Computed values

## Ga2Al2P3As (space group #8)
DFT (PBEsol) results
mean distance from Ga to its 4 nearest neighbours: 2.376 Å
mean distance from Al to its 4 nearest neighbours: 2.393 Å

## Zn3Al5 (space group P2/m), Mg substituting for Zn (next to 8 Al and 4 Zn), 1 in 12
DFT (PBEsol) results
remark: doubtful: the k-mesh, or the interpolation on it, may be too coarse
density of states within about 0.4 eV of the Fermi level: 0.328 states/eV per atom

## InSb, Ge_Sb, substituted fraction x = 1/16
DFT (PBE) results
remark: doubtful
net spin moment of the cell: 0.263 μB
largest spin moment on one atom: 0.018 μB

## Bi8O8Te3Se (space group C2/m)
DFT (PBE) results
remark: doubtful: it includes the strain energy of another functional's geometry
formation energy: -0.9 eV/atom

## SnPbSTe (space group #160), (11-20) surface, film 8.8 angstroms in thickness
DFT (PBE) results
theoretical band gap: 1.0 eV

## Sc2InAlN4 (space group P3m1), (11-20) surface, 5.2 Å film
DFT (PBE) results
ionization potential: 4.4 eV

## ZnMgO2 (space group #65), (100) surface, film 3.9 angstroms in thickness
DFT (PBE) results
work function: 5.5 eV

## wurtzite BN, (10-10) surface, film 4.4 angstroms in thickness
revTPSS results
electron affinity: 1.0 eV
observed: BN (cubic, F-43m): electron affinity -0.3 eV